Computed values

r²SCAN+rVV10 run on PbWO₅ (Cm), on the lattice of SnWO5 finished: computed smallest direct gap = 2.080 eV
HSE06 run on K2CdGeSe4 (I-42m) finished: computed smallest direct gap = 2.873 eV
r²SCAN run on Zn₄HgS₅ (R3m) finished: computed smallest direct gap = 1.319 eV
PBE0 run on anti-Ruddlesden–Popper Ca₄Bi₂O, +4.5% shear strain between [001] and [110] finished: computed smallest direct gap = 2.433 eV